## MoSi6W2 [Fmmm, orthorhombic], (100) slab, 6.8 Å thick film
PBE results
density of states N(E) averaged over approximately EF ± 0.2 eV: 0.687 states/eV per atom

## SnSTe [P3m1], sheet, 1 layer
rev-vdW-DF2 results
density of states N(E) averaged over approximately EF ± 0.2 eV: 0.432 states/eV per atom

## CuAl4 [Immm], (110) surface, 9.0 Å film
PBEsol results
density of states N(E) averaged over approximately EF ± 0.2 eV: 0.400 states/eV per atom

## Al2Ni [P21/m, monoclinic]
PBE results
density of states N(E) averaged over approximately EF ± 0.2 eV: 0.462 states/eV per atom

## face-centered tetragonal In, (001) slab, 11.4 Å thick film
PBEsol results
remark: doubtful
density of states N(E) averaged over approximately EF ± 0.2 eV: 0.629 states/eV per atom

## MnP-type GeNi, (100) slab, 10.6 Å thick film
PBEsol results
density of states N(E) averaged over approximately EF ± 0.2 eV: 0.449 states/eV per atom

## anti-NiAs-type NNb
LDA+SOC results
density of states N(E) averaged over approximately EF ± 0.2 eV: 0.209 states/eV per atom
average Fermi velocity: 4.526 10⁵ m/s

## antifluorite Mg2Sn [Fm-3m]
PBE+D3(BJ) results
remark: doubtful
density of states N(E) averaged over approximately EF ± 0.2 eV: 0.105 states/eV per atom

## CoFe [P-6m2, hexagonal], (11-20) slab, 5.0 Å thick film
r²SCAN results
density of states N(E) averaged over approximately EF ± 0.2 eV: 0.829 states/eV per atom
maximum atom-resolved spin moment: 3.081 μ_B

## Al, (111) thin film, about 12 Å thick, with copper in place of the outermost aluminum
PBE+D3 results
remark: doubtful: the k-mesh, or the interpolation on it, may be too coarse
density of states N(E) averaged over approximately EF ± 0.2 eV: 0.307 states/eV per atom

## TaRu3 [Pm-3m], (111) surface, 8.9 Å film
PBE results
density of states N(E) averaged over approximately EF ± 0.2 eV: 1.032 states/eV per atom

## MgIn [P4/mmm], (110) surface, 9.1 Å film
LDA results
remark: doubtful: the k-mesh, or the interpolation on it, may be too coarse
density of states N(E) averaged over approximately EF ± 0.2 eV: 0.525 states/eV per atom

## Al2Cu [Cmmm, orthorhombic], (010) slab, 5.8 Å thick film
LDA results
density of states N(E) averaged over approximately EF ± 0.2 eV: 0.362 states/eV per atom

## Co [Fm-3m, cubic], (001) slab, 19.1 Å thick film
RPBE results
density of states N(E) averaged over approximately EF ± 0.2 eV: 1.122 states/eV per atom
spin polarisation near the Fermi level: -76.27 %
maximum atom-resolved spin moment: 1.799 μ_B

## WGeSi [Cmcm], (001) surface, 4.6 Å film
r²SCAN results
density of states N(E) averaged over approximately EF ± 0.2 eV: 0.770 states/eV per atom

## NbSe2 [P63/mmc, hexagonal], atomically thin sheet, 3L
vdW-DF-C09 results
density of states N(E) averaged over approximately EF ± 0.2 eV: 0.914 states/eV per atom

## Bi2Ca [Cmcm, orthorhombic], (010) slab, 8.4 Å thick film
PBE results
remark: doubtful
density of states N(E) averaged over approximately EF ± 0.2 eV: 0.278 states/eV per atom

## ordered Ta0.25Nb0.75N [Imm2, orthorhombic], (100) slab, 7.4 Å thick film
PBE results
density of states N(E) averaged over approximately EF ± 0.2 eV: 0.479 states/eV per atom

## Zr2Rh [I4/mcm]
PBEsol results
density of states N(E) averaged over approximately EF ± 0.2 eV: 1.362 states/eV per atom

## Nb2AsP [Imm2], (010) surface, 6.9 Å film
PBE results
density of states N(E) averaged over approximately EF ± 0.2 eV: 0.653 states/eV per atom

## 1T-S2Ta, atomically thin sheet, 4L
LDA results
density of states N(E) averaged over approximately EF ± 0.2 eV: 0.531 states/eV per atom

## Zr3Ti2VC6 [C2/m], (010) surface, 4.8 Å film
PBE results
density of states N(E) averaged over approximately EF ± 0.2 eV: 0.563 states/eV per atom

## MoNTi [I41md, tetragonal], (110) slab, 7.4 Å thick film
r²SCAN+D3(BJ) results
density of states N(E) averaged over approximately EF ± 0.2 eV: 0.773 states/eV per atom

## PbS2Ta [P63/mmc, hexagonal]
PBEsol results
remark: doubtful
density of states N(E) averaged over approximately EF ± 0.2 eV: 0.382 states/eV per atom

## AuCd-type IrMo, (110) slab, 7.1 Å thick film
PBE results
density of states N(E) averaged over approximately EF ± 0.2 eV: 1.096 states/eV per atom

## CuSe [P4/nmm, tetragonal]
LDA results
density of states N(E) averaged over approximately EF ± 0.2 eV: 0.671 states/eV per atom
average Fermi velocity: 4.815 10⁵ m/s

## L11 PtCu [R-3m], (11-20) surface, 8.2 Å film
optB86b-vdW results
density of states N(E) averaged over approximately EF ± 0.2 eV: 0.854 states/eV per atom

## AlPt [P4/mmm, tetragonal], (101) slab, 12.8 Å thick film
WC results
density of states N(E) averaged over approximately EF ± 0.2 eV: 0.278 states/eV per atom

## CdIn [P4/nmm, tetragonal]
LDA (VWN) results
density of states N(E) averaged over approximately EF ± 0.2 eV: 0.402 states/eV per atom

## Ag3Au, (111) thin film, ≈10-Å-thick layer
PBE results
remark: doubtful
density of states N(E) averaged over approximately EF ± 0.2 eV: 0.235 states/eV per atom

## rhombohedral Bi [R-3m, rhombohedral], (11-20) slab, 13.8 Å thick film
r²SCAN+D3(BJ)-ATM results
density of states N(E) averaged over approximately EF ± 0.2 eV: 0.239 states/eV per atom

## Al2CoNi [P4/mmm, tetragonal], (110) slab, 4.0 Å thick film
PBEsol results
remark: doubtful
density of states N(E) averaged over approximately EF ± 0.2 eV: 0.804 states/eV per atom